formula; symmetry; case; method; computed minimum direct band gap [eV]
In4S2Te3Se; P1; -1% biaxial strain in the (010) plane; DD-RSH-CAM; 2.100